Simulation summary

Q: What does r²SCAN+U give for Sr<sub>2</sub>Ca<sub>2</sub>MnFe<sub>3</sub>O<sub>12</sub> (space group Pm, No. 6)?
A: The density is 5.05 g/cm3, the E<sub>hull</sub> (compound itself excluded from the hull) is 26 meV/atom and the total density of states (TDOS) at E<sub>F</sub> is 0.11 per eV per atom.

Q: What does r²SCAN give for MgPtZn (space group Cmcm, No. 63)?
A: The density is 9.51 g/cm3, the E<sub>hull</sub> (compound itself excluded from the hull) is 35 meV/atom, the E<sub>coh</sub> is 3.60 eV/atom and the total density of states (TDOS) at E<sub>F</sub> is 0.34 per eV per atom.

Q: What does r²SCAN+rVV10 give for La3In5 (space group Cmcm)?
A: The density is 7.07 g/cm3, the E<sub>hull</sub> (compound itself excluded from the hull) is -14 meV/atom, the E<sub>coh</sub> is 3.93 eV/atom and the total density of states (TDOS) at E<sub>F</sub> is 0.62 per eV per atom.

Q: What does r²SCAN give for MgInGaS<sub>4</sub> (space group I-4, No. 82)?
A: The density is 3.39 g/cm3, the E<sub>hull</sub> (compound itself excluded from the hull) is 28 meV/atom and the E<sub>coh</sub> is 3.72 eV/atom.

Q: What does r²SCAN give for Ba2Ag4Cd5 (space group Fmmm)?
A: The density is 7.38 g/cm3, the E<sub>hull</sub> (compound itself excluded from the hull) is 22 meV/atom, the E<sub>coh</sub> is 2.14 eV/atom and the total density of states (TDOS) at E<sub>F</sub> is 0.56 per eV per atom.

Task: estimate the r²SCAN+U result for CrO (space group Pmmn, No. 59).
Answer: density 4.82 g/cm3

Q: What does r²SCAN give for V<sub>5</sub>Si<sub>4</sub> (space group P4<sub>1</sub>2<sub>1</sub>2, No. 92)?
A: The density is 5.13 g/cm3, the E<sub>hull</sub> (compound itself excluded from the hull) is 77 meV/atom, the E<sub>coh</sub> is 5.18 eV/atom and the total density of states (TDOS) at E<sub>F</sub> is 0.72 per eV per atom.

Q: What does r²SCAN+rVV10 give for Er<sub>3</sub>NiSn<sub>2</sub> (space group Pnma, No. 62)?
A: The density is 9.11 g/cm3, the E<sub>hull</sub> (compound itself excluded from the hull) is 20 meV/atom and the total density of states (TDOS) at E<sub>F</sub> is 0.53 per eV per atom.

Task: estimate the r²SCANh result for YAg<sub>8</sub>Al<sub>7</sub>O<sub>16</sub> (space group P-3m1, No. 164).
Answer: density 6.25 g/cm3 and E<sub>hull</sub> (compound itself excluded from the hull) 78 meV/atom

Q: What does r²SCAN give for Sc<sub>3</sub>MgCo<sub>2</sub> (space group P4/mmm, No. 123)?
A: The density is 4.17 g/cm3, the E<sub>hull</sub> (compound itself excluded from the hull) is -5 meV/atom, the E<sub>coh</sub> is 4.13 eV/atom and the total density of states (TDOS) at E<sub>F</sub> is 0.34 per eV per atom.

Q: What does r²SCAN give for Y<sub>8</sub>Si<sub>11</sub>N (space group Imm2, No. 44) (NSP calculation)?
A: The density is 4.37 g/cm3, the E<sub>coh</sub> is 5.16 eV/atom and the total density of states (TDOS) at E<sub>F</sub> is 0.355 per eV per atom.

Q: What does r²SCAN give for Y2Hf2N3 (space group R-3m)?
A: The density is 9.14 g/cm3, the E<sub>hull</sub> (compound itself excluded from the hull) is 123 meV/atom, the E<sub>coh</sub> is 6.64 eV/atom and the total density of states (TDOS) at E<sub>F</sub> is 0.49 per eV per atom.